First-principles data

## 4 ML MoSe₂ with layer sequence (AbA)(BcB)(CaC)(AbA), stacking sequence read from the bottom up, capital letters denote anions
r2SCAN+rVV10 results
lattice constant (fixed at the lone layer's): 3.302 Å
electrostatic potential step (vacuum above minus below): -148.1 mV
out-of-plane 2D polarization (positive upward): -1.311 pC/m

## O-terminated TiN(111) with 1 ML O on the sites of the next N layer and H on 1/3 of the O atoms, reaction O-[C5H13O2Si]* + MoCl5 → O-MoCl4* + [C5H13O2Si]Cl at a full inhibitor layer of trimethoxy(propyl)silane (bound by Si(nPr)(OMe)3 + H* → SiC5H13O2* + CH4O; 1.8 per nm²), 1.62 nm² surface unit cell, gas-phase pressure of 10 Pa
transition-state theory on rev-vdW-DF2//r2SCAN+rVV10 results
remark: not checked against measurements; each molecule is taken to wait as the bound ion; the adsorbed precursor is ionized, so this holds only at about one per cell; with estimated vibrations
log10 of the net rate per site in s⁻¹, ignoring competing reactions (250 °C): -9.6
log10 of the net rate per site in s⁻¹, ignoring competing reactions (400 °C): -7.0
log10 of the net rate per site in s⁻¹, ignoring competing reactions (550 °C): -5.6

## a-Si₃N₄ slab terminated by NH₂ (4.3 nm⁻²) and NH (4.3 nm⁻²), trichloro(cyclopentadienyl)hafnium adsorbed on a full inhibitor layer of acetic acid (bound by AcOH + NH2* → C2H3O2* + NH3; 4.3 per nm²), 1.16 nm² surface unit cell, gas-phase pressure of 10 Pa
transition-state theory on r2SCAN+rVV10 results
remark: not checked against measurements; one patch of a glass that a learned potential made; the slab has a lower form; with estimated vibrations
log10 of the equilibrium fractional coverage by the intact molecule, ignoring reactions (250 °C): -7.1

## a-Al₂O₃ with F coverage of 7.2 nm⁻², surface O atom (bonded to Al, and to Ta of the adsorbate; 0.5 Å above the adsorbate-free surface's top heavy atom) beside intact adsorbed TaCl5, areal coverage of 0.90 per square nanometer
PBEsol ΔSCF on r2SCAN+rVV10 geometries results
remark: its lab check passed, but had no case like this; one small patch, and a learned potential made the glass; the surface is metastable, as it has a lower form; a bond of the surface opens
core-level O 1s binding energy (from the vacuum level of the adsorbate-free surface, calibrated to one measured line): 537.40 eV
core-level O 1s binding-energy shift (relative to the substrate's own line): -0.34 eV

## step CH₃OH* + O* → CH₃O* + OH* on Ru(0001) with a preadsorbed O coverage of 11.8 nm⁻², periodic surface cell of 1.02 square nanometres
harmonic transition-state theory on r2SCAN+rVV10//rev-vdW-DF2 results
remark: the same calculation in rev-vdW-DF2 missed its lab check on clean surfaces' barriers
log10 of the forward rate constant in s⁻¹ (200 °C, per site at unit coverages): 7.5
log10 of the forward rate constant in s⁻¹ (300 °C, per site at unit coverages): 8.4
log10 of the forward rate constant in s⁻¹ (400 °C, per site at unit coverages): 9.0
log10 of the backward rate constant in s⁻¹ (300 °C, per site at unit coverages): 8.4

## gaseous CoI, name: cobalt monoiodide
B2GP-PLYP-D3(BJ)//ωB97X-D3(BJ) results
remark: not checked against measurements; includes a large, rough spin-orbit shift; a ground state's spin is unsure; probably a little low, as the bonds to iodine come out too short
anion vertical detachment energy: 1.02 eV

## isolated neutral Cl–Ba atom pair, lowest-energy state found, with respect to the isolated atoms
scalar-relativistic Hartree-Fock results
remark: not checked against measurements
interaction energy (0.6 Å apart): 971.2 eV
interaction energy (0.7 Å apart): 591.1 eV
interaction energy (0.8 Å apart): 386.7 eV
interaction energy (0.9 Å apart): 264.0 eV
interaction energy (1 Å apart): 183.9 eV
interaction energy (1.1 Å apart): 127.9 eV

## elemental silicon [#227], interstitial Pt at the extrinsic stacking fault on (111), q = 0, with respect to the lowest-energy site in the bulk
HSE06 on r2SCAN geometries (VASP) results
remark: not checked against measurements
site energy (1.7 Å from the fault's middle, beside 6 Si): -0.188 eV

## gas-phase dissociative electron attachment e⁻ + LaCl2(OMe) → LaCl2⁻ + OCH3
PBE0-D3(BJ)//ωB97X-D3(BJ) results
remark: not checked against measurements
thermochemical threshold energy at 0 K: 3.65 eV

## amorphous InGaZnO4, Zn atom (bonded to 4 O; to 5 O without the defect; 2.13 Å from the defect) at an O vacancy (charge 0; the missing O was bonded to 1 In, 1 Ga and 2 Zn; nearest metals In at 1.7 Å, Zn at 1.9 Å, Zn at 2.1 Å, Ga at 2.6 Å and In at 3.3 Å)
HSE06 on r2SCAN geometries results
remark: such values missed their lab check; a learned potential made the glass
quadrupole coupling C_Q of ⁶⁷Zn: 16.0 MHz

## Σ25 (534)/[112̄] symmetric tilt boundary in a bcc Nb bicrystal
r²SCAN results
remark: not checked against measurements; may depend on the cell's size
work of separation to the crystal's plain, relaxed faces: 4.05 J/m²

## wurtzite GaN with Y on 8.33% of the cation sites, stress-free, one quasi-random Ga44Y4N48 cell
r2SCAN+rVV10 results
remark: not checked against measurements
lattice constant a: 3.232 Å
lattice constant c: 5.210 Å